compound & space group & system & functional & remark & result \\
\hline
Ni$_{3}$Si (trinickel silicide) & No. 221 & Na diffusion by exchange with a vacancy, on Ni's site, paired with a vacancy of Ni & r²SCAN & this method missed its lab check; an upper bound & activation energy of diffusion at a fixed vacancy concentration 0.84 eV \\
6-atom tungsten cluster adsorbed on the α-cristobalite SiO$_{2}$(101) surface bearing 2.4 trimethylsiloxy and 2.4 OH groups per nm² & - & lowest form found, unreacted with the surface & rev-vdW-DF2 & the same calculation in r2SCAN+rVV10 missed its lab check; may include a change of the surface itself; an atom lies within the surface; includes the cost of raising sunken adatoms to the surface; rests on an intact structure that is metastable against reacting with the surface; the program warned about an electronic state & binding energy per atom against isolated adatoms (positive if bound) 4.76 eV; energy to detach one atom as an isolated adatom 6.16 eV \\
paired Si_Hf and V_O at the 180° DW on (100) in o-HfO$_{2}$ (Pca2_1) & - & with the tetragonal pattern reversed and the polar layers in register, charge 0, defect at (0, 0, 0) and (0.25, -0.25, 0.25) of the non-polar parent's cell, 3-fold O site, one defect per 51 Å² of wall & PBEsol on r2SCAN+rVV10 geometries & not checked against measurements; the defect partly reverses its neighbours & size of its energy difference between the two domains 0.023 eV \\
second transition state in the aqueous cleavage of the Si-C bond of Si(OH)2F-CH3 (a cluster model of a low-k organosilicate) by OH⁻ with N(CH3)4⁺ & - & 3 further explicit waters, etchant at 1 mol/L, its parts already together, associative path; at this point: Si-C breaks and H transfer & B3LYP-D4/C-PCM & - & Si-C distance (bond to the leaving group) 2.564 Å; magnitude of the imaginary frequency 1124 cm-1 \\
Mn substituted for Mo at the coincidence heterointerface between (110)-oriented tetragonal MoSi$_{2}$ and (0001)-oriented β-Si$_{3}$N$_{4}$ & - & one solute atom per 0.53 nm², matched at 3:1 surface cells, rotated by 29.9°, Si3N4 strained by 3.1% and 2.8% & r²SCAN & not checked against measurements; an idealized interface, with no sites tried inside the Si3N4; the fracture surfaces are metastable & free-surface segregation energy from a substitutional site in bulk MoSi2 (negative if bound) (solute on the MoSi2 fracture surface) -1.34 eV \\
Cu(acac)2 adsorbed on Al/Cu-terminated θ-CuAl2(101) & - & acac: acetylacetonate & r2SCAN+rVV10//rev-vdW-DF2 & the same calculation in rev-vdW-DF2 missed its lab check; some starts fell apart, so it may be short-lived & adsorption energy (negative if bound) -4.61 eV; formation energy (against Cu(s), CH4(g), H2O(g) and H2(g)) 8.47 eV \\
dissociation of SiH$_{2}$I$_{2}$* into SiH$_{2}$I* and I* on the Si-terminated TaSi$_{2}$(10$\bar{1}$2) surface precovered with 11.8 Si atoms/nm² & - & 1.53 nm² cell & r2SCAN+rVV10//rev-vdW-DF2 & the same calculation in rev-vdW-DF2 missed its lab check on clean surfaces' barriers; it binds differently on the clean surface & energy of the transition state less that on the clean surface, both relative to the gas 0.76 eV \\
the gas-phase protolysis SiHI2CH3 + HI → SiHI3 + CH4 & - & - & PBE0-D3(BJ)//ωB97X-D3(BJ) & the same calculation in ωB97M-V missed its lab check on activation energies & activation enthalpy at 298 K (from separated reactants, singlet path) 165.8 kJ/mol \\
amorphous InZnO_x (In/Zn = 1/1) & - & Zn atom (bonded to 3 O at 1.87 to 1.93 Å), defect-free, quenched sample 5 & r²SCAN & such values missed their lab check; a learned potential made the glass & quadrupole coupling C_Q of ⁶⁷Zn 51.3 MHz; field-gradient asymmetry η 0.23 \\
the reaction Ir(C2H4)2(Cp)* → Ir(C2H4)2* + (Cp)* on Ir(111) precovered with 7.4 O per nm² & - & 1.61 nm² cell & harmonic transition-state theory on rev-vdW-DF2 & this method missed its lab check on clean surfaces' barriers; the barrier may be far too high, as the path may not begin at the reactant's lowest pose; any barrier to entering the layer is left out; DFT didn't follow the whole path; may be too fast, as any rise to the separated fragments isn't counted & log10 of the reaction probability per collision from the gas (300 °C, if the layer doesn't block it) -7.7 \\
adsorbed Al(C$_{2}$H$_{5}$)I$_{2}$ on the Al/Cu-terminated (001) facet of the η2 phase of CuAl (lattice parameters a > c > b) & - & - & r2SCAN+rVV10//rev-vdW-DF2 & the same calculation in rev-vdW-DF2 missed its lab check on binding energies & harmonic free energy of adsorption at 10 Pa (200 °C) -1.03 eV; harmonic free energy of adsorption at 10 Pa (300 °C) -0.75 eV; harmonic free energy of adsorption at 10 Pa (400 °C) -0.47 eV \\
β-Si$_{3}$N$_{4}$(0001) functionalized with 6.0 NH$_{2}$ and 6.0 NH per square nanometer & - & reaction N-H* + In(acac)3 → N-In(acac)2* + Hacac (first ligand exchange), 1.50 nm² cell & RPBE//r2SCAN+rVV10 & not checked against measurements & adsorption energy before reaction (negative if bound) 1.06 eV; reaction energy (from the separated reactants to the separated products) 1.44 eV; reaction energy (from the separated reactants to the separated products, at the best site found) 1.11 eV; reaction energy (from the separated reactants to the adsorbed products, before desorption) 2.23 eV; desorption energy of the gaseous product -0.79 eV \\
HfZrO$_{4}$ (hafnium zirconate) & No. 7 & Sr–Sr defect pair (SrHf–SrHf), polar orthorhombic phase, Hf and Zr in alternate (001) planes, charge -2 & r²SCAN & - & Bader charge of O (one atom 3.0 Å from the defect's centre) -1.31 e; Bader charge of O (one atom 3.1 Å from the defect's centre) -1.34 e; Bader charge of Zr (one atom 3.1 Å from the defect's centre) 2.63 e; Bader charge of O (one atom 3.5 Å from the defect's centre) -1.36 e; Bader charge of O (one atom 3.6 Å from the defect's centre) -1.32 e; Bader charge of O (one atom 3.9 Å from the defect's centre) -1.33 e \\
amorphous In-Ga-Zn-O (In:Ga:Zn = 1:1:2) & - & O atom (bonded to 2 Ga and 1 Zn; 3.08 Å from the defect) at interstitial H (charge -1; as H on metal; nearest metals Zn at 1.7 Å, Ga at 1.7 Å, Zn at 2.6 Å, Ga at 3.2 Å and In at 3.3 Å) & LAK on r2SCAN geometries & such values missed their lab check; a learned potential made the glass; usually not the lowest form at this charge; includes a lasting rearrangement of the glass & quadrupole coupling C_Q of ¹⁷O 5.20 MHz \\
decomposition of surface-bound CH$_{3}$CH$_{2}$OH to surface-bound CH$_{3}$CH$_{2}$O and H on Rh(111) with 3.0 coadsorbed PF$_{3}$ per nm² & - & 1.01 nm² cell & r2SCAN+rVV10//rev-vdW-DF2 & the same calculation in rev-vdW-DF2 missed its lab check on clean surfaces' barriers; the slab's lower magnetic state isn't used & activation barrier from the adsorbed reactant 0.91 eV; reverse activation barrier from the separately adsorbed products 1.19 eV; energy of the transition state less that on the clean surface, both relative to the gas -0.06 eV \\
hydroxylated monoclinic HfO$_{2}$($\bar{1}$11) (2.3 terminal and 2.3 bridging OH per nm²) with OH replaced by F at 3.1 per nm² & - & recoil ejection of HfF from the surface, kick along the outward normal to the group HfF as a whole, which has 5 Hf-O and 1 Hf-F bonds to the surface and whose Hf lies 1.85 Å below the highest atom, 1.31 nm² cell at 0 K & RPBE on r2SCAN geometries & not checked against measurements & frozen-atom removal energy (to take neutral HfF far away with every atom frozen) 18.09 eV \\
rhombohedral perovskite lanthanum aluminum oxide & - & Ag dopant on an Al site (AgAl) & DD-RSH-CAM & less sure for a partly filled d or f shell; r2SCAN misplaces the host's 4f levels; the host's gap may be too wide & transition level above valence band (0/-1) 2.82 eV; transition level below conduction band (0/-1) 3.60 eV; transition level above valence band (-1/-2) 3.68 eV; transition level below conduction band (-1/-2) 2.74 eV \\
added Au atom in a-Si$_{2}$N$_{2}$O & - & charge 0, mean over cells & HSE06 on r2SCAN geometries & not checked against measurements; a learned potential made the glass; charge or spin leaves the guest in some cells; a lower path may be missing & barrier to migrate 10 Å from its lowest site 2.30 eV \\
F-modified Al(110) (6.7 F nm⁻² added to the bare surface) & - & recoil ejection of F from the surface, kick along the outward normal to the F atom, which has 1 F-Al bond to the surface and is outermost, 0.90 nm² cell at 0 K & r²SCAN & - & length of its F-Al bond to the surface (before the kick) 1.64 Å; Bader charge of the kicked F (before the kick) -0.84 e; mean Bader charge of the Al bonded to it (before the kick) 2.53 e \\
reaction CO* → C* + O* on Si-terminated tetragonal WSi2(112) precovered with 9.6 CO per nm² & - & 1.24 nm² cell & harmonic transition-state theory on rev-vdW-DF2 & this method missed its lab check on clean surfaces' barriers; the layer has a lower arrangement that the search missed; the surface itself rearranges; the search may have missed a lower arrangement of the layer; may include a further rebuilding of the surface; the layer is metastable & log10 of the reaction probability per collision from the gas (300 °C, if the layer doesn't block it) -8.9 \\
an O vacancy near the interface of amorphous SiO2 on monolayer MoS2 & - & 6.5 Å into the amorphous SiO2 from interface 2, at a site bonded to 2 Si, Fermi level at the VBM of monolayer MoS2, against O2 molecules & r2SCAN+rVV10 & one site in one model; a nearby site is lower; a lower state of another sort isn't counted; not converged with the cell's size; not checked against measurements & formation energy (charge +1) 7.83 eV \\
c-elemental silicon & - & Rh substitutional (RhSi), charge +1 & HSE06 (partly with r2SCAN force constants) + T-matrix & not checked against measurements; from a small supercell, whose images affect the defect strongly & lowest resonant phonon-scattering frequency (sharp or broad, from the scattering phase shifts) 2.6 THz \\
amorphous InZnO_x (In/Zn = 1/2) & - & O atom (bonded to 2 In and 2 Zn at 1.95 to 2.28 Å), defect-free, quenched sample 7 & HSE06 on r2SCAN geometries & such values missed their lab check; a learned potential made the glass; the sign means little, as η is near 1 & quadrupole coupling C_Q of ¹⁷O -3.14 MHz \\
a Si vacancy near the interface of SiO2 on relaxed Si0.5Ge0.5(001) & - & 3.3 Å into the Si0.5Ge0.5 from interface 2, at a site bonded to 2 Ge + 2 Si & r²SCAN & one site in one model; a nearby site is lower; a lower state of another sort isn't counted; includes a wider rearrangement of the stack; the same calculation in HSE06 missed its lab check & transition level above valence band of Si0.5Ge0.5 (0/-1) 0.08 eV \\